Computed values

LAK on r2SCAN geometries gives an O vacancy holding one H (charge 0; as H on metal; the missing O was bonded to 2 In and 1 Ga; nearest metals Ga at 1.7 Å, In at 2.7 Å, Zn at 3.3 Å, Ga at 3.3 Å and In at 3.4 Å) in reduced-density amorphous InGaZnO4 (ρ = 4.75 g cm⁻³) (remark: not checked against measurements; a learned potential made the glass) an rms width of the whole ESR spectrum from In, Ga and H hyperfine coupling of 711.9 mT, a standard deviation of the full EPR spectrum due to In, Ga and H hyperfine splittings excluding the largest-contributing nucleus of 9.2 mT and an unpaired-spin participation ratio relative to the cell size (about 170 atoms) of 0.018. DFT (r2SCAN) predicts that interstitial H (charge 0; as unbonded H; nearest metals Ga at 2.4 Å, Ga at 2.7 Å, Ga at 2.8 Å, Ga at 2.9 Å and Ga at 3.0 Å) in amorphous Ga2O3 (remark: not checked against measurements; a learned potential made the glass; this form is never the stable one in HSE06) has an rms width of the whole ESR spectrum from In, Ga and H hyperfine coupling of 24.1 mT, a standard deviation of the full EPR spectrum due to In, Ga and H hyperfine splittings excluding the largest-contributing nucleus of 2.6 mT and an unpaired-spin participation ratio relative to the cell size (about 180 atoms) of 0.015. DFT (r2SCAN) gives an O vacancy (charge +1; the missing O was bonded to 1 Ga and 3 Zn; nearest metals Ga at 1.8 Å, Zn at 2.1 Å, Zn at 2.7 Å, Ga at 2.8 Å and Zn at 3.1 Å) in amorphous Ga-Zn oxide (Ga:Zn = 1:1) (remark: not checked against measurements; a learned potential made the glass; this form is never the stable one in HSE06) an rms width of the whole ESR spectrum from In, Ga and H hyperfine coupling of 116.8 mT, a standard deviation of the full EPR spectrum due to In, Ga and H hyperfine splittings excluding the largest-contributing nucleus of 4.5 mT and an unpaired-spin participation ratio relative to the cell size (about 160 atoms) of 0.029. DFT (r2SCAN) predicts that an O vacancy holding two H (charge +1; as one H on metal and a hydroxyl; the missing O was bonded to 2 Ga and 2 Zn; nearest metals Zn at 1.7 Å, Ga at 1.9 Å, Ga at 2.3 Å, Zn at 2.5 Å and Ga at 3.4 Å) in non-crystalline In–Ga–Zn oxide with [In]:[Ga]:[Zn] = 1:3:2 (remark: not checked against measurements; a learned potential made the glass; it may ionize in a larger cell; this form is never the stable one in HSE06) has an rms width of the whole ESR spectrum from In, Ga and H hyperfine coupling of 63.1 mT, a standard deviation of the full EPR spectrum due to In, Ga and H hyperfine splittings excluding the largest-contributing nucleus of 38.4 mT and an unpaired-spin participation ratio relative to the cell size (about 170 atoms) of 0.059.